First-principles data

According to LAK with a full core hole on r2SCAN geometries, an O atom (neighbours Zn at 1.92 Å (which has 4 O), Ga at 1.96 Å (5 O), Zn at 2.05 Å (4 O), Zn at 2.11 Å (4 O)) in amorphous Ga-Zn-O with Ga:Zn = 1:5 (quenched, defect-free, sample ID 6, 1 eV broadening applied, energy calibrant: measured ZnO peak) (remark: not checked against measurements; a learned potential made the glass) has an O K-edge XAS peak cross-section (1st of 4 peaks) of 1.02 Mb, an absolute height of the 2nd of 4 peaks in the oxygen K-edge absorption spectrum of 0.77 Mb, a photoabsorption cross-section σ at the 3rd of 4 O K-edge peaks of 0.31 Mb and an absolute height of the 4th of 4 oxygen K-edge XAS peaks of 0.42 Mb.
According to ωB97M-V//ωB97X-D3(BJ), the gas-phase dissociative electron attachment e⁻ + Mo(acac)3 → Mo(acac)2 + acac⁻ (acac: acetylacetonato) (remark: not checked against measurements) has a thermochemical onset at 0 K of 1.37 eV.
At the ωB97X-D3(BJ) level, the gas-phase RuHCl3 + AlH3 ligand-exchange product complex before dissociation into RuH2Cl2 and AlH2Cl (multiplicity: singlet) shows a Hirshfeld charge of the first reactant fragment of -0.17 e.
At the r2SCAN+rVV10 level, a W atom (in Cl4W; bonded to 4 Cl, and to 3 Pt of the surface) of the adsorbed product of the step WCl5 → WCl4* + Cl* on bare Pt(111) surface (adsorbate coverage of 0.94 per nm²) (remark: the program warned about the relaxation's electronic state; the product may have lower forms) shows a d_min(W–Cl) of 2.28 Å, a W-Cl bond length (max) of 2.63 Å, a distance from W to the nearest surface Pt atom of 2.57 Å, a longest W–Pt bond length to the surface of 2.63 Å and a height h above the top non-H atom of the adsorbate-free slab of 2.2 Å.